Task: estimate the rev-vdW-DF2 result for Si(OEt)4 adsorbed on Mo(110), with half a layer of O in threefold hollows (2×1) (molecular adsorbate, areal density 0.89 nm⁻²) (remark: not checked against measurements; at best metastable, as a reacted form is lower in r2SCAN+rVV10).
Answer: adsorption energy, defined as E(adsorbate/surface) − E(surface) − E(free adsorbate) -1.40 eV

Task: estimate the HSE06 on r²SCAN geometries result for an O atom (bonded to 2 Ga and 1 Zn at 1.85 to 2.08 Å) in reduced-density amorphous InGaZnO4 (ρ = 4.75 g cm⁻³) (melt-quench model no. 6, without defects) (remark: such values missed their lab check; a learned potential made the glass).
Answer: C_Q(¹⁷O) 5.00 MHz

Q: What does r²SCAN+rVV10 give for 4-layer WS2 with AbA BaB AbA BaB stacking (atomic planes listed from the bottom, A/B/C for anions and a/b/c for cations)?
A: The lattice constant (fixed at the monolayer value) is 3.173 Å.

Q: What does ωB97X-D3(BJ) give for gaseous SiHFBr⁺ (singlet, cation of: bromofluorosilyl radical)?
A: The Hirshfeld atomic charge of Si is 0.80 e, the Hirshfeld atomic charge of H is 0.05 e, the Hirshfeld atomic charge of F is -0.09 e and the Hirshfeld atomic charge of Br is 0.24 e.

Task: estimate the r²SCAN result for interstitial B at the coincidence interface of Si-terminated CoSi2(111) with Si-terminated 3C-SiC(111) (one solute atom per 1.10 nm², matched at 9:13 surface cells, rotated by 13.9°, SiC strained by 1.5% and 1.5%) (remark: not checked against measurements; an idealized interface, with no sites tried inside the SiC).
Answer: free-surface segregation energy (interstitial, bulk CoSi2 reference, solute on the CoSi2 fracture face, negative = binding) -2.10 eV

Task: estimate the ωB97M-V//r²SCAN+rVV10 result for the reaction [C5H7O2]* + Hf(MeCp)2Me2 → Me* + [C5H7O2]Hf(MeCp)2Me (Hf(MeCp)2Me2 = dimethylbis(methylcyclopentadienyl)hafnium) at a full inhibitor layer of acetylacetone (enol) (bound by Hacac + NH2* → C5H7O2* + NH3; 3.4 per nm²) on amorphous Si3N4 with 4.3 NH2 and 4.3 NH per nm² (1.16 nm² cell) (remark: not checked against measurements; from a constrained structure, not a true saddle; its edge-sharing tetrahedra may be unusually reactive; one patch of a glass that a learned potential made; the slab has a lower form).
Answer: apparent activation energy relative to the separated reactants 3.39 eV and activation energy Ea referenced to the adsorbed state 4.27 eV

Task: estimate the r²SCAN on HSE06 geometries result for substitutional carbon on the oxygen site (C_O) in rutile tin(IV) oxide [#136] (charge -1, spin 1/2, about C2v symmetry, nucleus: O with 3 Sn at 2.03 to 2.10 Å, 3.0 Å from the atom with the most spin, mean of 4 alike).
Answer: ¹⁷O CQ 6.13 MHz and ∫(ρ↑ − ρ↓) dV over the atom's Voronoi cell 0.016 electrons

Task: estimate the vdW-DF2 result for Hf(OtBu)4 adsorbed on bare β-Mo2N(001) (coverage 0.69 per nm², intact) (remark: the surface is metastable, as it has a lower form).
Answer: d_min(O_ads-Mo_surf) 2.28 Å